Computed values

DFT (r2SCAN) predicts that neutral antisite germanium on the silicon sublattice (site 2 of 4) in monoclinic ordered PtGe₀.₃₇₅Si₀.₆₂₅ (space group Pm) (simulation box of 32 atoms) has a mean density of states in a window of roughly ±0.4 eV centred on E_F of 0.252 states/eV per atom.

MACE-MPA-0 (machine-learned potential) predicts that an oxygen substitutional on carbon in rhombohedral HfZrCN (space group R3m) (1/7 substitution) has a substitutional energy of -3.45 eV.

DFT-LDA gives InGaN2 (space group I-42d) (remark: doubtful: it includes the strain energy of another functional's geometry) a formation energy per atom of -0.47 eV per atom.

PBE0@PBE predicts that tetragonal ordered Hf₀.₅Zr₀.₅O₂ (space group I4₁/a) has a calculated min. direct gap of 6.982 eV.

DFT (PBE) gives trigonal ordered HgSe₀.₅Te₀.₅ (space group P3m1) a lattice parameter along the a axis of 4.569 Å and a c-axis lattice parameter of 7.493 Å.

DFT (PBE) gives hexagonal ZrSe (space group P6₃/mmc) a lattice parameter along the a axis of 3.523 Å and a c-axis lattice parameter of 7.464 Å.

DFT (PBE) predicts that C substituting for Si in MnP-type PdSi (space group Pnma) (1 in 16) has a mean density of states in a window of roughly ±0.4 eV centred on E_F of 0.303 states/eV per atom.

AM05 gives a (100)-oriented tetragonal Ge surface (space group I4/mmm) (d_slab = 10.3 Å, hydrogen termination) an E_vac − E_VBM of 4.36 eV.

DFT (r2SCAN) predicts that a neutral boron vacancy in hexagonal MnB₂ (space group P6/mmm) (in the boron-rich limit, using a cell of 24 atoms) (remark: not the ground state; doubtful: it includes the strain energy of another functional's geometry) has a defect formation energy of 0.24 eV.

rVV10 gives a 2D sheet of rhombohedral BN (1 monolayer) an effective mass of electrons of 0.95 mₑ.

DFT-LDA predicts that Mo4S3TeSe4 (space group Pm) has a formation energy per atom of -0.79 eV per atom.

DFT-LDA predicts that a (112̄0)-oriented NiAs-type CrSb surface (space group P6₃/mmc) (6.0 Å slab) has a work function φ of 4.59 eV.